Computed values

Calculations on Pd6Ag7Hg (space group C2) with DFT (r2SCAN) yield a theoretical band gap of 0.00 eV.

Calculations on SrCa₂Al(110) (space group P4mm, #99) (8.2 Å film) with AM05 (remark: doubtful: it includes the strain energy of another functional's geometry) yield a surface energy of 0.67 J/m².

Calculations on Sc8C4N (space group R-3m) with DFT (r2SCAN) yield a lattice constant a of 6.629 Å and a lattice constant c of 16.22 Å.

Calculations on Nb substituting for Mn in rock-salt MnN (space group Fm-3m) (1 in 16) with DFT (r2SCAN) (remark: not the ground state) yield a lattice constant a of 4.218 Å, a mean distance from the doped site to its 6 nearest neighbours of 2.172 Å and a change in volume per atom of 1.581 %.

Calculations on the (100) surface of Ti5Zn2Al (space group I4/mmm) (7.9 Å film) with DFT-PBEsol yield a density of states within about 0.2 eV of the Fermi level of 1.129 states/eV per atom.

Calculations on NbW(001) (space group P4/nmm, #129) (6.5 Å film) with hybrid DFT (HSE06) yield a theoretical band gap of 0.00 eV.

Calculations on Fe₅CoPd₃Pt (space group Pmm2, #25) with r2SCAN+rVV10 (remark: doubtful: it includes the strain energy of another functional's geometry) yield an energy of formation of -0.13 eV per atom.

With DFT (r2SCAN), we obtain for Nb₄MoW₃B₄ (space group Cm, #8) a volume of 12.9 Å³ per atom.

Calculations on the (11-20) surface of Ir7Rh2 (space group P-31m) (7.0 Å film) with DFT (r2SCAN) yield a work function of 5.18 eV.

Calculations on Y₂SiS(100) (space group I4₁/amd, #141) (11.2 Å film) with DFT (r2SCAN) yield a surface energy of 0.80 J/m².

With PET-OMat-S (machine-learned potential), we obtain for Ti at the Sb position (6-fold site) in Sb₄Te₃ (space group R3̄m, #166) (1 in 16) a substitution energy of -1.09 eV.

Calculations on YAg₈(110) (space group I4/mmm, #139) (18.6 Å film) with DFT (r2SCAN) yield a surface energy of 0.94 J/m².

Calculations on Bi at the Hf position in HfNb₄MoN₆ (space group R3, #146) (1 in 4) with r2SCAN+SOC yield a density of states within about 0.4 eV of the Fermi level of 0.203 states/eV per atom.

With PBEsol+DMFT, we obtain for CrAsTe(100) (space group Pca2₁, #29) (6.3 Å film) a largest lasting moment of a d shell in the paramagnet of 3.577 μB and a largest instantaneous moment of a d shell of 3.766 μB.

With DFT-PBEsol, we obtain for MgY₄Zn₂Al (space group R3̄m, #166) a density of states within about 0.4 eV of the Fermi level of 0.867 states/eV per atom.

Calculations on KCuTe(112̄0) (space group P6̄m2, #187) (6.6 Å film) with HISS (remark: doubtful: it includes the strain energy of another functional's geometry) yield a surface energy of 0.35 J/m².

Calculations on a neutral Se-site vacancy (site 1 of 3) in HfPt₄S₄Se₆ (space group C2/m, #12) (30-atom cell, from the pure elements) with r2SCAN+D3(BJ)-ATM+SOC (remark: doubtful: it includes the strain energy of another functional's geometry) yield a defect formation energy of 2.24 eV.

Calculations on GeSe (space group P63/mmc) with hybrid DFT (HSE06) yield a density of states within about 0.4 eV of the Fermi level of 0.111 states/eV per atom.

Calculations on a neutral Cu interstitial in ZrCl2I2 (space group P2/c) (30-atom cell, from the pure elements) with MACE-MPA-0+D3(BJ) (machine-learned potential) yield a defect formation energy of 0.46 eV.

With BLYP, we obtain for a freestanding sheet of gallium selenide (GaSe) a theoretical widest gap near the Fermi level of 1.912 eV and a theoretical gap between filled and empty levels of 1.912 eV.

Measurements on SrO2 (tetragonal, I4/mmm) find a formation enthalpy of -633.5 kJ/mol (298 K). With MACE-MPA-0 (machine-learned potential), we obtain for strontium peroxide (SrO₂) (space group Immm, #71) an energy of formation of -2.09 eV per atom.

With GAM, we obtain for neutral antisite Se on the S sublattice (site 2 of 2) in TiSn₃S₂Se₆ (space group P3m1, #156) (36-atom cell, from the pure elements) (remark: doubtful: it includes the strain energy of another functional's geometry) a defect formation energy of 0.16 eV.

With DFT (r2SCAN), we obtain for CaZr₄Zn₅ (space group P4/mmm, #123) a lattice constant a of 3.383 Å, a lattice constant c of 16.85 Å, a density of 6.302 g/cm³, a mean distance to the nearest neighbour of 2.887 Å and a shortest distance between two atoms of 2.822 Å.

Calculations on Ti₂NiAl(100) (space group I4/mmm, #139) (8.2 Å film) with HSEsol yield a work function of 4.27 eV.

Calculations on InAlGa₂P₃Sb (space group Pm, #6) with DFT-PBEsol yield a bulk modulus of 70 GPa.

Calculations on Mg₂HgZn₂Te₅(100) (space group Imm2, #44) (4.4 Å film) with r2SCAN+rVV10 yield a surface energy of 0.34 J/m².

With HSE06@PBE, we obtain for a (110)-oriented surface of aluminum tetraoxycarbide (Al₄CO₄) (space group Cmc2₁, #36) (9.6 Å film) a theoretical smallest direct gap of 0.995 eV.

Calculations on La₂Ir₃PtSn₄ (space group P4̄m2, #115) with DFT-PBEsol yield a density of states within about 0.4 eV of the Fermi level of 0.653 states/eV per atom.

Calculations on a neutral Mo-site vacancy in TiMoS₃Se (space group R3m, #160) (24-atom cell) with rev-vdW-DF2 yield a mean outward shift of the defect site's first shell of neighbours of 0.023 Å and a largest shift of a host atom of 0.387 Å.

Calculations on SrNi₄In₂(101) (space group I4/mcm, #140) (5.5 Å film) with DFT (r2SCAN) yield a density of states within about 0.2 eV of the Fermi level of 0.811 states/eV per atom.

With DFT-PBEsol, we obtain for In at the Sn position (next to 2 Ge and 2 Si) in SnGe₄Si (space group P1, #1) (1 in 4) a substitution energy of 0.46 eV.

With DFT-PBEsol, we obtain for a (100) surface slab of FePtNi (about 8 Å thick (on the ordered crystal's own axes), with Co for the outermost Fe) a density of states within about 0.2 eV of the Fermi level of 1.123 states/eV per atom, a spin polarisation near the Fermi level of -68.25 % and a largest spin moment on one atom of 2.966 μB.